Computed values

Within RPBE//rev-vdW-DF2, the reaction AlH<sub>3</sub>* + CuI* → AlH<sub>3</sub>I* + Cu* on Al/Cu-terminated θ-CuAl<sub>2</sub>(101) (remark: this method puts whole depositions too far uphill) is found to have a reaction energy (each species adsorbed separately) of 0.19 eV.

Within r2SCAN, Hf on Sc's site next to a vacancy of Sc in cubic Sc2O3 (Ia-3) (in the lowest form on its migration path) (remark: not checked against measurements) is found to have a relaxation volume (charge -2, Fermi level at the valence band top) of 8.0 Å³ and a relaxation volume (charge -2, Fermi level at the conduction band bottom) of 5.3 Å³.

Within PBEsol, randomly distributed substitutional Pt on Ir sites in Ir (iridium) (Fm-3m, No. 225) (5.8 defects per 100 lattice sites) is found to have a root-mean-square displacement of the atoms from their lattice sites of 0.02 Å and a largest principal strain against the perfect crystal at equal volume (in any cell, uncertain by up to 2 points) of 0.1 %.

Within r2SCAN on HSE06 geometries, Sn substituting for Ga paired with an interstitial H atom in wurtzite gallium nitride (charge +1, spin 1/2, about Cs symmetry, nucleus: Ga with 4 N at 1.93 to 1.97 Å, 3.2 Å from the atom with the most spin) (remark: this charge is never the stable one; the isotropic part lacks core polarization; in a test radical the isotropic part was over 25% off the all-electron value) is found to have an isotropic ⁶⁹Ga hyperfine coupling a of -12.3 MHz and an axial ⁶⁹Ga hyperfine coupling b (A∥ = a + 2b) of -0.80 MHz.

An O atom (bonded to 3 Ga at 1.90 to 1.92 Å) in amorphous Ga-Zn oxide (Ga:Zn = 2:1) (defect-free, quenched sample 7) was studied in r2SCAN (remark: such values missed their lab check; a learned potential made the glass), where its quadrupole coupling C_Q of ¹⁷O equals 6.31 MHz and its field-gradient asymmetry η equals 0.11.

Mo substituting for Ga in β-gallium oxide (charge 0, spin 3/2, on the Ga site with 6 O at a mean 2.00 Å, about Cs symmetry, nucleus: Ga with 4 O at 1.82 to 1.86 Å, 3.4 Å from the atom with the most spin, mean of 2 alike) was studied in PBEsol on HSE06 geometries, where its quadrupole coupling eQVzz/h of ⁶⁹Ga equals 18.4 MHz and its net spin on the atom (in its Voronoi cell) equals 0.007 electrons.

Within LDA, polar orthorhombic (Pca21) HfO2 with Al on 12.5% of the cation sites and Mo on 6.25% of the cation sites (stress-free, one quasi-random Hf26Al4Mo2O64 cell) (remark: not checked against measurements) is found to have a mean optical permittivity of 5.34.

polar orthorhombic HfO<sub>2</sub> (space group 29) with cation-site Na at 6.25% and compensating O vacancies on 4.69% of the O sublattice (fully relaxed, one Hf<sub>30</sub>Na<sub>2</sub>O<sub>61</sub> special quasirandom structure (SQS), single-domain, x_1 along the long axis and x_3 along P, with P referenced to fluorite) was studied in r2SCAN (remark: not checked against measurements; functionals disagree widely), where its piezoelectric constant d33 equals 0.4 pm/V and its piezoelectric constant d33,f of a clamped film (along c) equals 0.05 pm/V.

the reactant complex of the gas-phase protolysis V(N(CH3)2)4 + HCOOH → V(N(CH3)2)3(HCOO) + HN(CH3)2 (doublet) was studied in PW6B95-D3(BJ)//ωB97X-D3(BJ) (remark: not checked against measurements), where its enthalpy at 298 K relative to the separated reactants equals -36.9 kJ/mol.

Se-site-doped ZnSe (F-43m) with 6.9×10²⁰ P atoms per cm³ (3.12% of that sublattice) (periodically doped with neutral impurities, r2SCAN cell parameters from before doping, excluding SOC) was studied in TASK on r2SCAN geometries (remark: not checked against measurements), where its Fermi level below the valence band edge (undoped host with as many holes in rigid bands) equals 0.145 eV and its density of states at the Fermi level (undoped host with as many holes in rigid bands) equals 7.2e+21 per eV per cm³.

Within PBEsol on HSE06 geometries, Cu substituting for Mg in periclase (magnesium oxide) (charge 0, spin 1/2, about D4h symmetry, nucleus: Mg with 6 O at 2.06 to 2.11 Å, 4.22 Å from the atom with the most spin, mean of 4 alike) (remark: the isotropic part lacks core polarization) is found to have an isotropic ²⁵Mg hyperfine coupling a of -0.64 MHz and an axial ²⁵Mg hyperfine coupling b (A∥ = a + 2b) of -0.15 MHz.

An Au substitutional paired with a B substitutional in diamond cubic silicon (Fd-3m, No. 227) (total magnetic moment 2 μB for q = 0 and 3 μB for q = -1) was studied in HSE06 + one-dimensional multiphonon theory (remark: the spin is unsure; the pair isn't bound at some charges; other routes probably dominate; such values missed their lab check badly, and real capture can be far faster), where its direct multiphonon capture cross-section at 300 K (electron capture at charge 0) equals 4.8e-24 cm², its direct multiphonon capture cross-section at 450 K (electron capture at charge 0) equals 1.7e-22 cm², its direct multiphonon capture coefficient at 300 K (electron capture at charge 0) equals 1e-16 cm³/s and its activation energy of the capture cross-section near 300 K (electron capture at charge 0) equals 0.23 eV.

an O vacancy capturing one H in amorphous Sn-Zn-O (Sn:Zn = 1:1) (E<sub>F</sub> = CBM, chemical-potential references ½O<sub>2</sub>, ½H<sub>2</sub>) was studied in r2SCAN (remark: a learned potential made the glass; not checked against measurements; some of its traps are shallow in r2SCAN, and may ionise in a larger cell), where its standard deviation over sites of the formation energy (charge -1) equals 0.48 eV.

La on Zr's site next to a vacancy of O in monoclinic ZrO2 (P21/c) (charge -2, spin 1/2, on the O site with 3 Zr at a mean 2.09 Å, about C1 symmetry, nucleus: O with 4 Zr at 2.11 to 2.46 Å, 2.46 Å from the atom with the most spin) was studied in DD-PBE0 on HSE06 geometries, where its isotropic ¹⁷O hyperfine coupling a equals -5.83 MHz, its axial ¹⁷O hyperfine coupling b (A∥ = a + 2b) equals -0.98 MHz, its quadrupole coupling eQVzz/h of ¹⁷O equals -0.82 MHz and its net spin on the atom (in its Voronoi cell) equals 0.010 electrons.

Within HSE06, Mg on Si's site next to interstitial H in 4H-SiC (P63mc) (on the quasi-cubic site of Si, net spin 2 μB at charge +1 and 1 μB at charge 0, in a metastable form at charge +1) is found to have a mass-weighted displacement ΔQ between the charge states (+1/0) of 0.93 amu^½ Å and a largest displacement of an atom between the charge states (+1/0) of 0.14 Å.

a •N≡Ga3 dangling bond with an added F, near the interface of Al<sub>2</sub>SiO<sub>5</sub> on GaN(0001) (at a depth of 1.2 Å in GaN, measured from interface 2 between its N face (000-1) and Al<sub>2</sub>SiO<sub>5</sub>) was studied in HSE06 (remark: one site in one model), where its net spin moment (charge state 0) equals 0.00 μB, its length of the F atom's shortest bond, to N (charge state 0) equals 1.445 Å and its intrinsic atomic orbital (IAO) charge of the F atom (charge state 0) equals -0.20 e.

A Si atom (in Cl2Si; bonded to 2 Cl, and to 2 O of the surface) of the adsorbed product of the step SiCl3* → SiCl2* + Cl* (earlier: Si2Cl6 dissociates at its bond to SiCl3; SiCl3 = trichlorosilyl) on bare wurtzite ZnO(10-10) (coverage 0.75 per nm²) was studied in PBEsol ΔSCF on r2SCAN+rVV10 geometries (remark: not checked against measurements; the product may have lower forms), where its core-level Si 2p3/2 binding-energy shift (relative to Si bonded to 3 Cl and Si in gaseous Si2Cl6) equals -1.26 eV.

Within r2SCAN, Zn on Al's site next to interstitial H in alpha-Al2O3 (R-3c) (net spin 1 μB at charge -1 and 0 μB at charge -2) (remark: one charge is never the lowest (negative U); the pair isn't bound at some charges; such barriers missed their lab check, and real ones can be far lower) is found to have a classical capture barrier from the configuration-coordinate curves (electron capture at charge -1) of 0.06 eV, a Marcus capture barrier (electron capture at charge -1) of 0.06 eV, a classical capture barrier from the configuration-coordinate curves (hole capture at charge -2) of 1.60 eV and a Marcus capture barrier (hole capture at charge -2) of 0.87 eV.

Within LAK on r2SCAN geometries, an O atom (bonded to 2 In, 1 Ga and 1 Zn; 3.89 Å from the defect) at an O vacancy holding one H (charge -1; as H on metal; the missing O was bonded to 2 In and 1 Zn; nearest metals In at 1.8 Å, In at 1.9 Å, Zn at 2.2 Å, Ga at 2.8 Å and Ga at 3.0 Å) in amorphous InGaZnO<sub>4</sub> (remark: such values missed their lab check; a learned potential made the glass; the structure isn't a minimum in HSE06; it may ionize in a larger cell; metals trap two of the electrons, and in HSE06 such forms are almost never as stable as charge +1) is found to have a quadrupole coupling C_Q of ¹⁷O of -2.71 MHz.

Within r2SCAN with HSE06 band edges, Ru on Si's site in ZrSiO4 (I41/amd) (remark: less sure for a partly filled d or f shell; the carriers may be the host's own; a charge may not be stable; the host's gap may be too narrow) is found to have a transition level above valence band (+3/+2) of 0.30 eV and a transition level below conduction band (+3/+2) of 6.14 eV.

Within r2SCAN, S trapped at a vacancy of Ni in Ni3Si (Pm-3m) (S next to 11 Ni and 1 Si, one Si atom moved from its own site to a site of Ni, including the vacancy's formation, S taken from S2 gas, removed Ni referred to the pure element) (remark: not checked against measurements) is found to have a solution energy (without zero-point energy) of 1.62 eV and a solution energy (with zero-point energy) of 1.63 eV.

Within optB86b-vdW, 5-layer AbABaBAcACaCAcA WS<sub>2</sub> (bottom-up stacking notation, uppercase anions) (remark: not checked against measurements; this method probably binds layers somewhat too strongly) is found to have an interlayer binding energy (per interface) of 25.33 meV/Å².

a cluster of 2 tantalum atoms on an octahedrally coordinated (1T) SnS<sub>2</sub> monolayer (lowest-energy configuration found, surface reaction allowed) was studied in PBEsol (remark: the same calculation in r2SCAN+rVV10 missed its lab check; it reacts with the surface, and a lower structure may well be missing), where its binding energy per atom against isolated adatoms (positive if bound) equals 0.70 eV, its energy per atom relative to the bulk metal equals 0.33 eV and its binding energy per atom against free atoms (positive if bound) equals 8.61 eV.

gaseous AlCl (name: aluminium monochloride) was studied in binary-encounter-Bethe (BEB) theory on G0W0 levels//ωB97X-D3(BJ) (remark: this method missed its lab check), where its peak total electron-impact ionization cross section equals 7.20 Å².